DFT results

formula	symmetry	system	method	remark	binding energy of interstitial Br to the vacancy (positive if they attract, without zero-point energy) [eV]	binding energy of interstitial Br to the vacancy (positive if they attract, with zero-point energy from r2SCAN) [eV]
copper dialuminide	I4/mcm	Br bound to the Al vacancy, Br next to 6 Al and 4 Cu	r²SCAN+rVV10 on rescaled r²SCAN geometries	not checked against measurements; the small cell strains the interstitial, raising its energy	2.10	2.11
rhodium	Fm-3m	vacancy-trapped bromine, Br next to 12 Rh	r²SCAN+rVV10 on rescaled r²SCAN geometries	not checked against measurements; the small cell strains the interstitial, raising its energy	6.30	6.34